Compound & Symmetry & Theory & Cell volume per atom [Å^3/atom] \\
\hline
TiNb$_4$S$_8$ & P6$_3$/mmc & DFT-r2SCAN & 18.3 \\